According to DFT-r2SCAN, K3NiO4 [I-42m] has an atomic volume of 18.4 A^3/atom.